DFT (PBEsol) run on cubic SmTl(110) slab (Pm-3m), slab thickness = 8.2 Å (remark: doubtful: the cells may differ in a second way, such as a distortion that only some of them made, so their differences needn't come from the stated change) finished: mean distance to the nearest neighbour = 3.334 Å, distance between the film's outermost nuclei = 5.455 Å, shortest distance between two atoms = 3.322 Å
DFT (r2SCAN) run on cubic Cr12Sn3Si (Fm-3) finished: formation energy = 0.33 eV/atom
DFT (PBEsol) run on monoclinic Zr3Ga3Al (C2/m) finished: bulk modulus = 122 GPa
RS-DDH run on CaSc4NiO8 (R3m) finished: computed widest gap near the Fermi level = 5.299 eV, computed gap between filled and empty levels = 5.299 eV, largest spin moment on one atom = 1.727 μB
DFT (r2SCAN) run on Pt5S4Se3Te3 (P3m1), neutral Te-on-Se antisite (site 1 of 3), 45-atom cell, from the pure elements (remark: doubtful: it includes the strain energy of another functional's geometry) finished: formation energy = 0.28 eV
hybrid DFT (HSE06) run on orthorhombic Ta2W3Mo3 (Pmm2), neutral W-on-Ta antisite defect (WTa) (next to 4 Mo, 4 Ta and 6 W), relative to the pure elements, supercell of 32 atoms (remark: doubtful: it includes the strain energy of another functional's geometry) finished: formation energy = 0.33 eV
DFT (PBEsol) run on rhombohedral CoPd2Ni4 (R3m) finished: volume = 11.8 Å³/atom
DFT (LDA) run on tetragonal Mg2CdZnO4 (P4/mmm), neutral missing Mg atom (VMg) (site 2 of 2), relative to the pure elements, supercell of 32 atoms (remark: doubtful: it includes the strain energy of another functional's geometry) finished: formation energy = 7.06 eV
hybrid DFT (HSE06) run on monoclinic WMo4S8Se2 (Cm) finished: computed widest gap near the Fermi level = 0.919 eV, computed gap between filled and empty levels = 0.919 eV
DFT (PBEsol) run on orthorhombic Hf2CrN3(010) slab (Immm), slab thickness = 8.9 Å finished: density of states within about 0.2 eV of the Fermi level = 0.265 states/eV per atom, spin polarisation near the Fermi level = -62.23 %, largest spin moment on one atom = 2.756 μB
DFT (r2SCAN) run on tetragonal Sc4O5 (I4/m), neutral missing O atom (VO) (5-fold site), 36 atoms per supercell finished: density of states within about 0.4 eV of the Fermi level = 0.323 states/eV per atom
DFT (r2SCAN) run on orthorhombic platinum silicide, Fe dopant on a Pt site (FePt), substitution level 1/16 (remark: doubtful: the k-mesh, or the interpolation on it, may be too coarse) finished: lattice constant a = 5.554 Å, lattice constant b = 3.583 Å, lattice constant c = 5.961 Å
SevenNet-l3i5 (machine-learned potential) run on orthorhombic Ba2Pt3ZnSi4 (C222), La dopant on a Ba site (LaBa), substitution level 1/6 finished: substitution energy = -1.45 eV
hybrid DFT (HSE06) run on ScInAlN3 (C2/c), neutral N vacancy (site 1 of 2), 36-atom cell finished: computed widest gap near the Fermi level = 1.910 eV, computed gap between filled and empty levels = 0.000 eV
hybrid DFT (HSE06) run on KInBr3 (P-3, #147), substitutional rubidium on the potassium site (9-fold site), 1-in-8 replacement finished: computed widest gap near the Fermi level = 3.408 eV, computed gap between filled and empty levels = 3.408 eV
rev-vdW-DF2 run on Ge6SnTe8 (R-3), sheet, 1 layer finished: cleavage energy = 0.36 J/m2
r2SCAN+rVV10 run on tetragonal Sc3PdNi2(110) slab (P4/mmm), slab thickness = 4.5 Å finished: surface energy = 1.49 J/m2
DFT (LDA) run on tetragonal RuRhNiAl3 (P4mm), Ge dopant on an Al site (GeAl) (next to 6 Al, 4 Ni and 4 Ru), substitution level 1/12 (remark: doubtful: it includes the strain energy of another functional's geometry) finished: substitution energy = 0.79 eV
DFT (PBEsol) run on La4Ir3RhAu2 (Cm) finished: bulk modulus = 97 GPa
hybrid DFT (HSE06) run on Sc3AuAl2 (P4/mmm), (110) surface, 7.2 Å film finished: work function = 3.98 eV
DFT (r2SCAN) run on cubic MgZr3N (Pm-3m) finished: density of states within about 0.4 eV of the Fermi level = 0.533 states/eV per atom
DFT (r2SCAN) run on monoclinic Sr2Au6AgZn (C2/m) finished: lattice constant a = 12.76 Å, lattice constant b = 5.494 Å, lattice constant c = 9.104 Å
hybrid DFT (HSE06) run on ScAgF4 (P21/c), (010) surface, 12.9 Å film finished: computed smallest direct gap = 4.530 eV
hybrid DFT (HSE06) run on tetragonal Ta3B2 (P4/mbm) finished: density of states within about 0.4 eV of the Fermi level = 0.224 states/eV per atom